Calculated properties

* amorphous InGaZnO₄ generated with a cooling rate of 3 K/ps, In atom (bonded to 5 O at 2.08 to 2.21 Å), defect-free, melt-quenched sample 7: r²SCAN (remark: such values missed their lab check, which had only other elements; a learned potential made the glass) quadrupole coupling C_Q of ¹¹⁵In -140 MHz, field-gradient asymmetry η 0.71
* amorphous indium gallium zinc oxide with an atomic ratio of In:Ga:Zn = 1:1:4, In atom (bonded to 5 O; 3.99 Å from the defect) at interstitial H (charge -1; as H on metal; nearest metals Zn at 1.7 Å, Zn at 1.8 Å, Zn at 2.4 Å, Zn at 2.6 Å and Zn at 2.6 Å): HSE06 on r2SCAN geometries (remark: such values missed their lab check, which had only other elements; a learned potential made the glass; usually not the lowest form at this charge) quadrupole coupling C_Q of ¹¹⁵In -214 MHz
* amorphous indium gallium zinc oxide with an atomic ratio of In:Ga:Zn = 2:1:1, In atom (bonded to 5 O at 2.08 to 2.29 Å), defect-free, melt-quenched sample 3: LAK on r2SCAN geometries (remark: such values missed their lab check, which had only other elements; a learned potential made the glass) quadrupole coupling C_Q of ¹¹⁵In -225 MHz
* amorphous indium gallium zinc oxide with an atomic ratio of In:Ga:Zn = 3:2:1, In atom (neighbours O at 2.01, 2.14, 2.20 and 2.22 Å; H at 1.85 Å; nearest metal Ga at 2.86 Å; 1.85 Å from the defect) at an O vacancy holding one H (charge +1; as H on metal; the missing O was bonded to 3 In and 1 Ga; nearest metals In at 1.9 Å, In at 2.2 Å, In at 2.6 Å, Ga at 2.7 Å and In at 3.8 Å): LAK on r2SCAN geometries (remark: such values missed their lab check, which had only other elements; a learned potential made the glass) quadrupole coupling C_Q of ¹¹⁵In 142 MHz, field-gradient asymmetry η 0.60